First-principles data

When Sc2Ge2Te5 in P-3m1, No. 164 is calculated with HSE06, the calculated smallest direct gap is 1.130 eV.
We ran PBEsol on B2 NiMn in Pm-3m and found that its DOS within ~0.2 eV of EF is 0.765 states/eV per atom, its average electron speed at the Fermi level is 3.556 10⁵ m/s, its degree of spin polarisation around EF is -64.09 %, its maximum site-projected spin moment is 3.418 μ_B, its unscreened plasma energy averaged over polarisation directions is 5.586 eV and its bulk resistivity × MFP, directional mean is 7.678 10⁻¹⁶ Ω m².
When wurtzite AlN in P63mc (+3.6% shear strain between [0001] and [11-20]) is calculated with GW (G0W0@PBE), the calculated band gap is 5.8 eV. In the lab, unstrained AlN (2H, P63mc) shows a band gap of 6.2 eV (300 K).
We ran r2SCAN on Li2IrO3 in C2/m, No. 12 and found that its magnetic moment per atom is 0.2 μ_B/atom.
When Fe3MnPt3Ni in P2/m, No. 10 is calculated with MACE-MPA-0 (machine-learned potential), the incompressibility is 201 GPa.
We ran SevenNet-l3i5 (machine-learned potential) on Zr3Fe6Sn2C in P-3m1, No. 164 (remark: without LO-TO splitting) and found that its highest-frequency Γ mode without LO–TO splitting is 815 cm-1.
We ran LDA on α-GaPO4 in P3121, No. 152 (biaxially strained by -1.2% in the (0001) plane) and found that its conduction-band effective mass is 0.54 mₑ.
We ran PBE on ordered K0.25Li1.75O in P-43m, No. 215 and found that its conduction-band effective mass is 0.59 mₑ.